{"compound": "Sr4SbAsO", "space_group": "I4mm", "system": "(001) surface", "method": "r2SCAN+rVV10", "surface energy σ [J/m²]": 0.60}